r2SCAN meta-GGA run on α-FeSi2 on top of AlGaAs2(001) finished: interface energy = 2.43 J/m^2
r2SCAN meta-GGA run on W5Si3 on top of Si(111), with Zr segregated at the interface finished: interface energy = 0.86 J/m^2
r2SCAN meta-GGA run on Dy on top of 4H-SiC(0001) finished: interface energy = 0.86 J/m^2
r2SCAN meta-GGA run on Sc3Si5 on top of ZnS(001) finished: interface energy = -0.81 J/m^2
r2SCAN meta-GGA run on WSi2 on top of Si(110), with Al segregated at the interface finished: interface energy = 1.55 J/m^2
r2SCAN meta-GGA run on PdCu3 on top of In2AsP(110) finished: interface energy = 0.58 J/m^2
r2SCAN meta-GGA run on PdSi on top of Si(110), with W segregated at the interface finished: interface energy = 1.12 J/m^2
r2SCAN meta-GGA run on CoAl on top of InAlAs2(110) finished: interface energy = 1.50 J/m^2
r2SCAN meta-GGA run on Pt3Sn on top of β-Ga2O3(001) finished: interface energy = 0.78 J/m^2
r2SCAN meta-GGA run on Ir2Si on top of Si(110), with In segregated at the interface finished: interface energy = -0.19 J/m^2
r2SCAN meta-GGA run on TaPd3 on top of GaN(10-10) finished: interface energy = 1.30 J/m^2
r2SCAN meta-GGA run on IrSn on top of Si(111) finished: interface energy = -0.43 J/m^2
r2SCAN meta-GGA run on NiP3 on InAlAs2(001) finished: interface energy = 0.73 J/m^2
r2SCAN meta-GGA run on MoIr on top of GaP(001) finished: interface energy = 1.18 J/m^2
r2SCAN meta-GGA run on CrB2 on top of ZnTe(001) finished: interface energy = 1.76 J/m^2
r2SCAN meta-GGA run on ZrGa on top of AlGaN2(0001) finished: interface energy = 0.91 J/m^2